Formula, Symmetry, Case, Functional, Remark, Result
HZO, No. 7, "Rh replacing Hf, net spin 1 μB at charge 0 and 0 μB at charge -1", HISS, this method missed its lab check, transition level above valence band (0/-1) 2.27 eV; transition level below conduction band (0/-1) 4.23 eV
amorphous indium gallium zinc oxide with an atomic ratio of In:Ga:Zn = 1:3:2, -, "O atom (bonded to 1 In, 1 Ga and 2 Zn; 3.91 Å from the defect) at interstitial H (charge -1; as H on metal; nearest metals Zn at 1.8 Å, In at 2.0 Å, Zn at 2.6 Å, Ga at 2.8 Å and Ga at 2.9 Å)", LAK on r²SCAN geometries, such values missed their lab check; a learned potential made the glass; usually not the lowest form at this charge, quadrupole coupling C_Q of ¹⁷O -3.03 MHz
gaseous CF2BrCF2Br, -, "name: 1,2-dibromotetrafluoroethane", binary-encounter-Bethe (BEB) theory on G0W0 levels//ωB97X-D3(BJ), not checked against measurements, electron energy at the peak of the ionization cross section 88 eV
"Zn_Si close to the interface of the a-SiO2/a-InGaZnO4 heterostructure, model no. 2", -, "0.9 Å into the amorphous SiO2 from interface 2, at a site bonded to 4 O", HSE06, one site in one model; includes a wider rearrangement of the stack; not converged with the cell's size; this method missed its lab check, transition level above valence band of amorphous InGaZnO4 (-1/-2) 1.13 eV; transition level below conduction band of amorphous InGaZnO4 (-1/-2) 1.50 eV; transition level above valence band of amorphous SiO2 (-1/-2) 1.91 eV; transition level below conduction band of amorphous SiO2 (-1/-2) 5.56 eV
CH3C(CH)OH(ads) → CH3C(C)OH(ads) + H(ads) on the Ir(100) surface, -, -, rev-vdW-DF2, this method missed its lab check, activation barrier from the adsorbed reactant 0.64 eV
diamond cubic Si, Fd-3m, "In on Si's site next to Sn on Si's site, net spin 1 μB at charge 0 and 0 μB at charge -1", DD-r²SCAN + one-dimensional multiphonon theory with HSE06 coupling, "the pair isn't bound at some charges; from an extrapolated curve; other routes probably dominate; such values missed their lab check badly, and real capture can be far faster", direct multiphonon capture cross-section at 300 K (electron capture at charge 0) 1.8e-23 cm²; direct multiphonon capture cross-section at 300 K (hole capture at charge -1) 4.5e-15 cm²
layered hexagonal (held flat) AlN with Zn on 16.7% of the cation sites and Si on 16.7% of the cation sites, -, "clamped to the wurtzite phase's (0001) plane at +1% biaxial strain, one quasi-random Al32Zn8Si8N48 cell", PBEsol, not checked against measurements, energy relative to the wurtzite film 405.5 meV per formula unit
amorphous indium gallium zinc oxide with an atomic ratio of In:Ga:Zn = 2:1:2, -, "O atom (neighbours Zn at 1.95 Å (which has 4 O), Ga at 2.15 Å (5 O), In at 2.18 Å (6 O), In at 2.24 Å (6 O); 3.5 Å from the defect) at an O vacancy (charge 0; the missing O was bonded to 2 Ga and 1 Zn; nearest metals Ga at 1.3 Å, Zn at 1.9 Å, Ga at 2.7 Å, Zn at 2.8 Å and In at 3.4 Å)", r²SCAN with half a core hole, such values missed their lab check; a learned potential made the glass; includes a lasting rearrangement of the glass, shift of the onset of the O K-edge absorption (relative to the same atom without the defect) 0.08 eV; shift of the centroid of the O K-edge absorption (relative to the same atom without the defect) -0.19 eV
monoclinic zirconia, -, "Ga–vacancy complex (Ga_Zr–V_O), charge -2, spin 1/2, on the O site with 3 Zr at a mean 2.09 Å, about C1 symmetry, nucleus: O with 4 Zr at 2.14 to 2.28 Å, 2.21 Å from the atom with the most spin", r²SCAN on HSE06 geometries, -, quadrupole coupling eQVzz/h of ¹⁷O -0.37 MHz; net spin on the atom (in its Voronoi cell) 0.064 electrons
amorphous indium gallium zinc oxide with an atomic ratio of In:Ga:Zn = 2:1:3, -, "O atom (bonded to 2 In, 1 Ga and 1 Zn; 3.44 Å from the defect) at interstitial H (charge +1; as a hydroxyl; nearest metals In at 2.5 Å, In at 2.6 Å, Ga at 2.6 Å, Zn at 2.7 Å and In at 2.7 Å)", HSE06 on r²SCAN geometries, such values missed their lab check; a learned potential made the glass, quadrupole coupling C_Q of ¹⁷O 2.81 MHz
amorphous In-Ga-Zn oxide (In:Ga:Zn = 3:1:1), -, "In atom (bonded to 5 O; 3.70 Å from the defect) at an O vacancy holding one H (charge -1; as H on metal; the missing O was bonded to 2 In and 2 Zn; nearest metals Zn at 1.9 Å, In at 2.2 Å, In at 2.3 Å, Zn at 2.3 Å and Zn at 3.0 Å)", LAK on r²SCAN geometries, "such values missed their lab check, which had only other elements; a learned potential made the glass; it may ionize in a larger cell; metals trap two of the electrons, and in HSE06 such forms are almost never as stable as charge +1", quadrupole coupling C_Q of ¹¹⁵In 234 MHz
zinc-blende SiGe, F-43m, "Hg on Si's site, an ordered alloy, charge +1, spin 3/2, about Td symmetry, nucleus: Si with 4 Ge at 2.38 to 2.40 Å, 3.96 Å from the atom with the most spin, mean of 12 alike", r²SCAN on HSE06 geometries, the ground state is unsure; probably depends on the cell's size; sensitive to the k-mesh, net spin on the atom (in its Voronoi cell) 0.033 electrons
"fluorine-terminated anatase TiO2(101) (5.2 terminal F/nm², 5.2 bridging F/nm²)", -, "C atom (bonded to 2 O and C) of intact adsorbed acetic acid, coverage 0.86 per nm²", r²SCAN on r²SCAN+rVV10 geometries, -, Bader charge of C (ground state) 1.57 e
the reaction N2O* → NO* + N* on Mo(110) precovered with 2.3 (EtCp) per nm², -, 1.75 nm² cell, harmonic transition-state theory on rev-vdW-DF2, this method missed its lab check on clean surfaces' barriers, "log10 of the backward rate constant in s⁻¹ (300 °C, per site at unit coverages) -6.3; log10 of the reaction probability per collision from the gas (300 °C, if the layer doesn't block it) 0.0"
bare GaN(10-10) surface, -, "band of the antisymmetric Ga-N stretch of N bonded to three Ga and Mo (the 3rd highest in wavenumber of 3 such; one mode per cell) at the reacting site after the step MoO2Cl2 → MoO2Cl* + Cl*, 1.0 nm² cell", rev-vdW-DF2, the product may have lower forms, mean length of the stretching bonds 2.030 Å
Ni(111) with one atom added on the surface, -, "reaction Ni(tfac)* → Ni(tfac)(g) (tfac = trifluoroacetylacetonate) at the added Ni atom (originally bonded to 3 Ni), 1.30 nm² cell", rev-vdW-DF2//r²SCAN+rVV10, not checked against measurements, desorption energy of the etch product 2.70 eV
"initially bare Pd(100), after adsorbing 19.8 Cl per nm²", -, "reaction HCl(g) → Cl(surface) + 1/2 H2(g), 1.21 nm² cell", rev-vdW-DF2//r²SCAN+rVV10, "r2SCAN+rVV10 missed its lab check; a rebuilt layer, which a real surface needn't reach; its electronic state is in doubt; r2SCAN+rVV10's magnetism here may be an artefact", mean reaction energy (from zero up to this coverage) -0.24 eV
cadmium telluride, -, "P–P complex (P_Te–P_Te), charge +2, C1 symmetry, atom: one of the defect's two P, with 1 P and 3 Cd as neighbours", r2SCAN, -, "single-atom (Einstein) wavenumber (stiffest axis, with all other atoms held) 317 cm-1; single-atom (Einstein) wavenumber (middle axis, with all other atoms held) 296 cm-1; single-atom (Einstein) wavenumber (softest axis, with all other atoms held) 258 cm-1"
aluminum nitride, -, "Ag replacing Al, net spin 3 μB at charge +1 and 2 μB at charge 0", HSE06, -, mass-weighted displacement ΔQ between the charge states (+1/0) 1.07 amu^½ Å; largest displacement of an atom between the charge states (+1/0) 0.07 Å
the reactant complex of the gas-phase ligand exchange TiHI3 + AlH3 → TiH2I2 + AlH2I, -, singlet, PW6B95-D3(BJ)//ωB97X-D3(BJ), not checked against measurements, enthalpy at 298 K relative to the separated reactants -157.9 kJ/mol
gaseous MnCp(C2Me2)(CO), -, name: (2-butyne)(carbonyl)(cyclopentadienyl)manganese, ωB97X-D3(BJ), a ground state's spin is unsure, Hirshfeld charge on the Mn atom 0.13 e; Hirshfeld charge on the cyclopentadienyl ligand -0.02 e; Hirshfeld charge on the 2-butyne ligand -0.01 e; Hirshfeld charge on the carbonyl ligand -0.10 e; Hirshfeld spin population on the Mn atom 2.09; Hirshfeld spin population on the cyclopentadienyl ligand 0.07
(-111) face of monoclinic-phase HfO2 hydroxylated to 2.3 terminal and 2.3 bridging OH nm⁻² with 2.3 coadsorbed H2O nm⁻², -, "surface Hf atom (bonded to 6 O, and to Cl of the adsorbate; 1.9 Å below the adsorbate-free surface's top heavy atom; one of 2 alike) beside reacted SiCl4 (split into Cl3Si (on Hf and O) and Cl (with no bond to the surface)), coverage 0.76 per nm²", r²SCAN ΔSCF on r²SCAN+rVV10 geometries, "its lab check passed, but had no case like this; its calibration, in a metal, may not carry over; other products may be lower; less sure for a transition metal in a compound", "core-level Hf 4f7/2 binding energy (from the vacuum level of the adsorbate-free surface, calibrated to one measured line) 21.11 eV"
amorphous Ga2O3, -, "O atom (bonded to 3 Ga at 1.83 to 1.99 Å), defect-free, quenched sample 7", r2SCAN, such values missed their lab check; a learned potential made the glass, quadrupole coupling C_Q of ¹⁷O 6.04 MHz; field-gradient asymmetry η 0.25
α-cristobalite SiO2(101) with 4.9 single silanols per nm², -, "surface O atom (bonded to Si, and to Ga of the adsorbate; 0.4 Å below the adsorbate-free surface's top heavy atom) beside the adsorbed product of the step O-GaMe2* + NH3 → O-GaMe(NH2)* + CH4 (earlier: GaMe3 binds at O-H and loses Me as CH4), coverage 0.61 per nm²", HSE06 ΔSCF on r²SCAN+rVV10 geometries, "its lab check passed, but had no case like this; the product may have lower forms", "core-level O 1s binding energy (from the vacuum level of the adsorbate-free surface, calibrated to one measured line) 536.88 eV; core-level O 1s binding-energy shift (relative to the substrate's own line) -1.07 eV"
an extra Co atom in amorphous GeS2, -, "charge +3, Fermi level at mid-gap, mean over cells' lowest sites", r2SCAN, not checked against measurements; a learned potential made the glass; the guest binds to a flaw of the glass in some cells; charge or spin leaves the guest in some cells, solution energy (against bulk Co) 3.15 eV; solution energy (against a free Co atom) -1.48 eV
4H-silicon carbide, -, "Al replacing C, 4H polytype, hexagonal (h) C site, charge +3, 2 unpaired electrons, Al relaxed off the site, like an interstitial beside a vacancy, no free-carrier scattering, averaged over directions", r²SCAN + T-matrix and Boltzmann transport, this method missed its lab check on dopants that give free carriers; the defect's scattering is probably a little low; leaves out scattering by the defect's spin or reorientation, lattice thermal conductivity at 300 K (1e17 defects/cm³) 425 W/(m K); lattice thermal conductivity at 300 K (1e18 defects/cm³) 402 W/(m K); lattice thermal conductivity at 300 K (1e19 defects/cm³) 303 W/(m K); lattice thermal conductivity at 300 K (1e20 defects/cm³) 154 W/(m K)
amorphous Si3N4 with 4.3 F and 4.3 NH per nm², -, "etch step (*N)3SiF + CF4(g) → (*N)2SiF2 + *N(CF3) (CF4 breaking the Si-N back bond), at the Si that starts bonded to F at 1.58, N at 1.73, N at 1.77 and N at 1.80 Å, whose 1.73 Å bond breaks, 1.16 nm² cell", HSE06-D3(BJ)//r²SCAN+rVV10, "r2SCAN+rVV10 missed its lab check on barriers; a lower path may exist; a structure isn't fully relaxed; its edge-sharing tetrahedra may be unusually reactive; its electronic state is in doubt; one patch of a glass that a learned potential made; one site of one small amorphous model; the surface is metastable, as it has a lower form", activation barrier (from the adsorbed state) 4.14 eV; transition-state energy (relative to the separated reactants) 3.91 eV; reverse barrier 3.01 eV; overall barrier (largest rise from any state to a later one) 4.14 eV
SnS-type PbSnSeTe monolayer in which Sn and Se sit on the upper side and Pb and Te on the lower side, -, uniform polarization reversal at fixed lattice, HSE06 on r²SCAN+rVV10 geometries, not checked against measurements; not at this method's own saddle, switching barrier 71.86 meV per 4-atom cell
cubic dysprosium oxide, -, F interstitial, r²SCAN with HSE06 band edges, a lower state may be missing, highest stable charge 1 e
single Co interstitial in H-free a-SiOC containing 9% C, -, "charge +1, Fermi level at mid-gap, mean over cells' lowest sites", r2SCAN, not checked against measurements; the glass is a bond-switching model, solution energy (against bulk Co) 2.57 eV; solution energy (against a free Co atom) -2.06 eV
β-Ga2O3 (space group C2/m) doped with 1.6×10²¹ cm⁻³ Ta (4.17% substitution on the Ga sublattice), -, "periodic array of neutral dopants, site beside 6 O, at the undoped r2SCAN lattice, site symmetry m, no spin-orbit coupling", HSE06 on r²SCAN geometries, not checked against measurements; one dopant per cell can't show mixed charge states, number of free electrons per dopant 1
C, Fd-3m, "As on C's site next to Mg on C's site, charge 0, spin 1/2, about C3v symmetry, nucleus: C with 3 C at 1.52 to 1.53 Å and 1 As at 1.83 Å, 1.83 Å from the atom with the most spin, mean of 3 alike", HSE06, -, principal ¹³C hyperfine value (smallest in size) 7.38 MHz; principal ¹³C hyperfine value (middle in size) 7.79 MHz; principal ¹³C hyperfine value (largest in size) 15.7 MHz; core-polarization part of the isotropic ¹³C hyperfine coupling -2.07 MHz